DFT results

* As2MgNi4(001) [#136], 3.7 Å thick film: HSE calculated E_gap 0.00 eV
* CN3Zr6 [#5]: DFT-LDA calculated E_gap 0.00 eV
* GePd5 [#12]: HISS calculated E_gap 0.00 eV
* GaAl2AsSb2 [I-4m2], (100) surface, 6.4 Å film: HISS calculated E_gap 0.66 eV
* CaRb2S4Zn2(010) [#12], 5.9 Å thick film: HSE calculated E_gap 1.69 eV
* Nb4WGe3 [I4/mcm], (100) surface, 10.0 Å film: HSE calculated E_gap 0.00 eV
* AsMgSb [#36]: sX-LDA calculated E_gap 0.00 eV
* KAuCl4 [P21/c], (001) surface, 18.1 Å film: HSE03 calculated E_gap 2.49 eV
* Ti3Zn2N [P4132], (001) surface, 6.8 Å film: DFT-LDA calculated E_gap 0.00 eV
* PTe2Y3, (10-10) thin film, slab thickness of about 11 Å, indexed in the ordered cell, Te atoms nearest the surface replaced with Se: MVS calculated E_gap 0.00 eV
* CaTiIrGa [F-43m]: HSE calculated E_gap 1.27 eV
* Ag2O4Se(001) [#70], 6.3 Å thick film: r²SCAN+D3(BJ) calculated E_gap 1.59 eV